{"compound": "hexagonal Pt₃CaB", "space_group": "P6̄m2", "system": "Nᵢ× center, 30-atom cell, from the pure elements", "method": "r²SCAN", "formation enthalpy [eV]": 1.97}
{"compound": "monoclinic CaTiF₆ (calcium hexafluorotitanate)", "space_group": "C2/m", "system": "(100) face, 12.3 Å film", "method": "r²SCAN", "ionization potential (IP) [eV]": 9.69}
{"compound": "YNiZn3", "space_group": "P21/m", "system": "(010) surface, 8.0 Å film", "method": "HISS", "remark": "doubtful: it includes the strain energy of another functional's geometry", "surface energy σ [J/m2]": 1.28}
{"compound": "rhombohedral AuNi₂PtSc₄", "space_group": "R3̄m", "system": "(112̄0) face, 11.4 Å film", "method": "r2SCAN+rVV10", "density of states N(E) averaged over approximately E_F ± 0.2 eV [states/eV per atom]": 0.686}
{"compound": "tetragonal Ga₄Y₁₆InMg₁₁", "space_group": "I4/mmm", "method": "TM", "density of states N(E) averaged over approximately E_F ± 0.4 eV [states/eV per atom]": 0.841}
{"compound": "tetragonal AgAlO₂ (silver aluminate)", "space_group": "I4̄2d", "system": "(110) face, 10.5 Å film", "method": "HSE06", "electron affinity χ [eV]": 4.28}
{"compound": "YFBr₂", "system": "V_Br× center in a sheet, 36-atom cell", "method": "r²SCAN", "remark": "doubtful", "ionization potential (IP) [eV]": 3.87}
{"compound": "C40 niobium disilicide", "system": "(112̄0) face, 8.7 Å film", "method": "SevenNet-0 (machine-learned potential)", "surface energy σ [J/m2]": 1.53}
{"compound": "tetragonal Zn₅ZrMg₄", "space_group": "P4/mmm", "method": "HSE06", "remark": "doubtful", "density of states N(E) averaged over approximately E_F ± 0.2 eV [states/eV per atom]": 0.267}
{"compound": "monoclinic AgNa₂Cl₃", "space_group": "C2/m", "method": "evGW0@r2SCAN", "calculated largest eigenvalue gap in the neighborhood of the Fermi level [eV]": 5.082, "calculated E_LUMO − E_HOMO [eV]": 5.082}
{"compound": "rhombohedral SrGe₂P₂", "space_group": "R3̄m", "system": "isolated sheet, 1 layer", "method": "rVV10", "ionization potential (IP) [eV]": 4.66}
{"compound": "orthorhombic NbTi₅C₂As₂", "space_group": "Amm2", "method": "mBEEF", "density of states N(E) averaged over approximately E_F ± 0.4 eV [states/eV per atom]": 0.447}
{"compound": "trigonal Ru₂Sr₃LiO₉", "space_group": "P3̄", "system": "Hᵢ× center, 45-atom cell", "method": "HSE06", "remark": "doubtful: the cells may be in different spin or electronic states, so their differences needn't come from the stated change", "density of states N(E) averaged over approximately E_F ± 0.4 eV [states/eV per atom]": 0.254}
{"compound": "monoclinic Cd₂Pb₄Se₃Te₃", "space_group": "Cm", "method": "HSE06", "calculated largest eigenvalue gap in the neighborhood of the Fermi level [eV]": 0.870, "calculated E_LUMO − E_HOMO [eV]": 0.870}
{"compound": "TiNbMo4Ru2", "space_group": "R-3m", "system": "(11-20) surface, 11.0 Å film", "method": "PBEsol", "work function φ [eV]": 4.63}
{"compound": "tetragonal SnCu₈", "space_group": "I4/mmm", "system": "(001) face, 7.4 Å film", "method": "HSE06", "remark": "doubtful: the k-mesh, or the interpolation on it, may be too coarse", "density of states N(E) averaged over approximately E_F ± 0.2 eV [states/eV per atom]": 0.150}
{"compound": "tetragonal ZnBeSi₂P₄", "space_group": "I4̄", "system": "Sb_Zn center, 1 in 4", "method": "LDA", "remark": "doubtful: it includes the strain energy of another functional's geometry", "substitutional energy [eV]": 3.36}
{"compound": "cubic AlPdV₆", "space_group": "Pm3̄", "system": "v_Pd× center, 32-atom cell", "method": "HSE12", "density of states N(E) averaged over approximately E_F ± 0.4 eV [states/eV per atom]": 0.822}
{"compound": "orthorhombic ordered Zr₀.₂₅Ti₀.₇₅N", "space_group": "Cmmm", "method": "r²SCAN", "lattice parameter along the a axis [angstrom]": 6.134, "unit-cell parameter b [angstrom]": 8.668, "unit-cell edge length c [angstrom]": 3.072}
{"compound": "monoclinic InAt₃", "space_group": "C2/m", "system": "isolated sheet, 1 layer", "method": "HSE06+D3", "calculated bandgap [eV]": 2.24}
{"compound": "rhombohedral W₂Ta₂O₁₁", "space_group": "R3̄m", "system": "isolated sheet, 2 layers", "method": "rVV10", "electron affinity χ [eV]": 6.09}
{"compound": "tetragonal IrRuO₄", "space_group": "I4₁md", "system": "(100) face, 9.5 Å film", "method": "SevenNet-0 (machine-learned potential)", "surface energy σ [J/m2]": 0.99}
{"compound": "tetragonal ordered Mg₀.₅Hg₀.₅Se", "space_group": "I4̄2d", "system": "(110) face, 8.5 Å film", "method": "HSE12", "calculated direct gap E_g,dir [eV]": 2.638}
{"compound": "rhombohedral AuV₆", "space_group": "R3̄", "system": "(101̄0) face, 16.1 Å film", "method": "AM05", "density of states N(E) averaged over approximately E_F ± 0.2 eV [states/eV per atom]": 1.095}
{"compound": "HfZr2S4Se2", "space_group": "P-3m1", "system": "neutral Zr-on-Hf antisite, 63-atom cell, from the pure elements", "method": "HSE06+D3(BJ)", "remark": "doubtful: it includes the strain energy of another functional's geometry", "formation enthalpy [eV]": 0.04}
{"compound": "NiCu2Zn3", "space_group": "P4/mmm", "method": "r²SCAN", "E_f [eV atom⁻¹]": -0.15}
{"compound": "trigonal AlInAsSb", "space_group": "P3m1", "system": "As_Sb× center (next to 4 In), 32-atom cell, from the pure elements", "method": "SCAN+rVV10", "remark": "doubtful: it includes the strain energy of another functional's geometry", "formation enthalpy [eV]": -0.43}
{"compound": "tetragonal AgNa₂PO₄", "space_group": "I4̄2m", "system": "Na_Ag× center, 32-atom cell, from the pure elements", "method": "MS2", "remark": "doubtful: it includes the strain energy of another functional's geometry", "formation enthalpy [eV]": -3.14}
{"compound": "tetragonal InPd₂Ti₂", "space_group": "P4/mbm", "system": "(100) face, 11.0 Å film", "method": "HISS", "work function φ [eV]": 3.78}
{"compound": "tetragonal MnSr₂O₃F", "space_group": "P4/nmm", "method": "PBEsol", "remark": "not the ground state", "cell volume per atom [Å³ per atom]": 13.6}
{"compound": "rhombohedral Bi₂CdK₄", "space_group": "R3̄m", "system": "(112̄0) face, 12.2 Å film", "method": "N12-SX", "ionization potential (IP) [eV]": 2.95}
{"compound": "monoclinic Li₂CsH₃O₃", "space_group": "P2₁/m", "system": "P_O center (site 2 of 3), 16.7% P", "method": "PBEsol", "net magnetic moment of the simulation cell (spin only) [μB]": 1, "largest single-site spin moment (m_max) [μB]": 0.117}